Calculations on Cs3VO4 in Imm2 with DFT-HSE06 (remark: without LO-TO splitting) yield a highest optical phonon frequency at Γ of 863 cm-1.

Calculations on TiV2CN2 in P3m1 with DFT-r2SCAN yield a volume of 9.2 Å^3/atom.

With DFT-HSE06, we obtain for MgMnCo2 in P4/mmm (-2.25% (001) biaxial strain) (remark: doubtful: it relaxed to a cell whose proportions differ from the given one's by over 8%) a calculated E_gap of 0.00 eV.

Calculations on BaSrAuP in F-43m with TM yield a formation energy of -0.84 eV per atom.